When K6H2ICl3 (space group C2/m) is calculated with r2SCAN+rVV10, the conduction-band effective mass along b is 0.71 m_e, the electron effective mass at 7° from c* is 0.73 m_e and the electron effective mass me* at 7° from a is 1.5 m_e.